[DFT-PBE] Cu2AlGaO4 (P-3m1), -2.4% biaxial strain in the (10-10) plane, other dimensions held: electron effective mass m* = 0.57 m_0
[DFT (LDA)] InAl2GaS6 (R3), +1.2% biaxial strain in the (11-20) plane: electron effective mass m* = 0.15 m_0
[DFT-PBE] Na6BiSbO8 (P2): electron effective mass m* = 0.42 m_0
[DFT-PBE] TiO2 (Fd-3m), +1.2% biaxial strain in the (001) plane: electron effective mass m* = 0.94 m_0 [lab value: unstrained TiO2 (anatase, I41/amd): electron mass 1 m_e (single crystal)]
[DFT-PBE] shcherbinaite (V2O5), +1% biaxial strain in the (100) plane: electron effective mass m* = 3.16 m_0
[r2SCAN+D3(BJ)] SnGe3O8 (Cmmm), -3% uniaxial strain along [001]: electron effective mass m* = 0.26 m_0
[DFT (LDA)] BaSrHf2O6 (P4/mmm): electron effective mass m* = 0.45 m_0
[mBJ] Al2PAs (R3m): electron effective mass m* = 0.37 m_0